Calculations on the reaction O-H* + BMe3 → O-BMe2* + CH4 (first ligand exchange) on SiO₂(101) (α-cristobalite, 4.9 single silanols/nm²) (1.63 nm² surface cell) with r2SCAN+rVV10 yield a highest occupied level of the slab (after the step, with any gaseous product gone, relative to vacuum) of -7.44 eV, a lowest unoccupied level of the slab (after the step, with any gaseous product gone, relative to vacuum) of -1.46 eV and a change in the cell's outward dipole (after the step, with any gaseous product gone, from the surface before the step) of 0.11 e Å.

Calculations on the reaction GeH3Cl(g) → GeH3* + Cl* (dissociative adsorption) at the two atoms of one dimer (bare Si and bare Si) on otherwise chlorine-terminated Si(001)-2×1 surface (2.36 nm² surface cell) with r2SCAN+rVV10 (remark: its k-points omit Γ, so the gap may be too wide) yield a highest occupied level of the slab (before the step, relative to vacuum) of -6.07 eV and a lowest unoccupied level of the slab (before the step, relative to vacuum) of -4.90 eV.